Task: estimate the HSE06 result for Sr3Ca3GeO8 [C2/m] (-3% biaxial strain parallel to (001)).
Answer: theoretical bandgap energy 3.58 eV